First-principles data

rhombohedral Ga5InBAs7 (R3m), +3% uniaxial strain along [0001], other dimensions held
functional: mBEEF
calculated bandgap energy: 0.00 eV

TiNb (Cmmm)
functional: HSE06
calculated bandgap energy: 0.00 eV

CdHg3O4 (Pm)
functional: HSEsol+SOC
calculated bandgap energy: 1.32 eV

triclinic In3NPSb (P1)
functional: r²SCAN
calculated bandgap energy: 0.00 eV

trigonal TlPbRbBr6 (P312), +0.75% biaxial strain in the (11-20) plane
functional: DD-r2SCANH
calculated bandgap energy: 3.34 eV

rhombohedral Ca3SiO5 (R3m), +1% uniaxial strain along [0001]
functional: LDA
calculated bandgap energy: 3.22 eV

monoclinic SnSi6C (Pm)
functional: r²SCAN
calculated bandgap energy: 0.00 eV

KTl2TaO4 (Cm)
functional: TPSSh
calculated bandgap energy: 3.79 eV

orthorhombic W6B3C (Amm2)
functional: HSE12
calculated bandgap energy: 0.00 eV

tetragonal Al2NaLiS4 (I-4)
functional: GW (G₀W₀@r2SCAN)
calculated bandgap energy: 5.68 eV

NbAl (P4/nmm)
functional: LDA
calculated bandgap energy: 0.00 eV

Sc3Y2N5 (Immm)
functional: HSE06
calculated bandgap energy: 0.92 eV

Y2Se3 (C2/m), +1.5% biaxial strain in the (001) plane
functional: WC
calculated bandgap energy: 1.16 eV

orthorhombic Bi3AuCu2Mg6 (Immm)
functional: r2SCAN+SOC
calculated bandgap energy: 0.00 eV

rhombohedral PbSn2Cu3 (R32)
functional: HSE12
calculated bandgap energy: 0.00 eV

orthorhombic AlIn4As2P3 (Imm2)
functional: HSE06
calculated bandgap energy: 1.27 eV